First-principles data

Cl-doped GaN (P63mc, 2.78% of N sites substituted, 1.2×10²¹ cm⁻³), neutral dopant in a 3m configuration, repeated periodically, cell clamped at the dopant-free r2SCAN lattice by DFT (r2SCAN) (remark: not checked against measurements) -> mean Cl nearest-neighbour bond length 2.377 Å, shortest bond length around Cl 2.368 Å, longest Cl nearest-neighbor bond length 2.406 Å, shift of Cl away from its nominal lattice site 0.03 Å, ⟨dNN⟩ of the replaced atom in the pure host 1.948 Å